First-principles data

amorphous HfO2 with 6.7 OH per nm², surface Hf atom (bonded to 6 O, and to Cl of the adsorbate; 3.0 Å below the adsorbate-free surface's top heavy atom) beside intact adsorbed AlMeCl2, coverage 0.84 per nm² by PBEsol ΔSCF on r2SCAN+rVV10 geometries (remark: its lab check passed, but had no case like this; one small patch, and a learned potential made the glass; partly dissociated, with a bond stretched by over 18%; its calibration, in a metal, may not carry over; less sure for a transition metal in a compound) => Hf 4f7/2 binding energy (referenced to the vacuum level of the adsorbate-free surface, calibrated to one measured line) 20.63 eV
amorphous InGaZnO_x (In/Ga/Zn molar ratio 3/2/1), O atom (bonded to 2 In, 1 Ga and 1 Zn; to 2 In and 1 Ga without the defect; 3.84 Å from the defect) at interstitial H (charge +1; as a hydroxyl; nearest metals Zn at 2.4 Å, In at 2.5 Å, Zn at 2.5 Å, Ga at 2.6 Å and Zn at 2.7 Å) by HSE06 on r2SCAN geometries (remark: such values missed their lab check; a learned potential made the glass) => NQCC C_Q for ¹⁷O -1.63 MHz
non-crystalline InGaZnO4, reaction Zn-O + HCl → Zn-Cl + H-O of one molecule with one Zn-O bond, Zn–O scission at a site chosen as representative, 2.01 Å bond, target Zn bound to 4 O, leaving-group O shared by 2 Zn and 2 In at 107°, 118° and 127° to the cleaved bond by r2SCAN+rVV10 (remark: this method missed its lab check on reaction energies; a learned potential made the glass; other bonds change too; the search is unsure in glasses with a metal; the molecule falls apart with no barrier; includes a lasting rearrangement of the glass) => ΔGr (T = 25 °C, pi = 1 bar for every gas) 0.75 eV, ΔGr (T = 400 °C, pi = 1 bar for every gas) 1.35 eV, ΔGr (T = 900 °C, pi = 1 bar for every gas) 2.14 eV
sandwich of non-crystalline SiO2 between tungsten (110) slabs enriched in oxygen by 1.8 atoms per nm², Al on Si's site (3.0 Å into the amorphous SiO2 from the electrode's outer plane; nearest its centre are Al at 0.0 Å, O at 1.7 Å and O at 1.7 Å) in a stack by PBEsol on r2SCAN geometries (remark: atoms' shifts narrowly missed their lab check; one small model of the interface; the stack has a lower, rebuilt form; includes a wider rearrangement of the stack) => defect-induced initial-state ΔEB(W 4f) for one atom at a distance of 3.5 Å from the defect center 0.23 eV, defect-induced initial-state ΔEB(W 4f) for one atom at a distance of 3.7 Å from the defect center 0.39 eV, defect-induced initial-state ΔEB(O 1s) for one atom at a distance of 3.8 Å from the defect center -0.33 eV, defect-induced initial-state ΔEB(O 1s) for one atom at a distance of 4.0 Å from the defect center -0.23 eV
SiO2/Si(001) (model 2), Si dangling bond (backed by three Si, a centre of the Pb family) near the interface, 1.2 Å into the Si from interface 2, total charge 0, reaction: Si-H + NH3 → Si-NH2 + H2 by DFT-HSE06 (remark: one path at one site in one model; the bonds that change differ from those named; not checked against measurements) => ΔE‡ (forward) 1.96 eV
θ-Al2O3 in C2/m, Si on Al's site next to Si on Al's site, charge +1, spin 1/2, on the Al site with 4 O at a mean 1.77 Å and the Al site with 4 O at a mean 1.77 Å, about Cs symmetry, nucleus: Al with 6 O at 1.85 to 1.99 Å, 3.28 Å from the atom with the most spin, mean of 2 alike by DFT-HSE06 (remark: this charge is never the stable one; the isotropic part lacks core polarization) => smallest-magnitude principal value of the ²⁷Al hyperfine tensor 28.1 MHz, aluminum-27 A-tensor principal value ranked second by magnitude 28.1 MHz, ²⁷Al principal hyperfine constant Aii (largest in magnitude) 33.1 MHz
formation of SiCl3* and H* from SiHCl3* on the Co/Si-terminated CoSi(100) slab with Co preadsorbed at an areal density of 20.5 nm⁻², 1.17 nm² of surface per periodic cell by r2SCAN+rVV10//rev-vdW-DF2 (remark: the same calculation in rev-vdW-DF2 missed its lab check on clean surfaces' barriers; the energy of spin polarization is rev-vdW-DF2's; the path may rise further; only an estimate, as no saddle converged; the slab's lower magnetic state isn't used; further bonds break past the saddle) => ETS − E(gas-phase reactant) -0.85 eV
the reaction Ti(CH3)Cl* → TiCl* + CH3* on Al-terminated Al3Ti(110) precovered with 5.7 Al(CH3) per nm², 1.4 nm² cell by RPBE//rev-vdW-DF2 (remark: the layer rearranges into a lower form than its reference; the layer has a lower arrangement that the search missed; the saddle has no imaginary mode on a rigid slab; the search may have missed a lower arrangement of the layer) => reverse activation energy relative to the separately adsorbed products 0.75 eV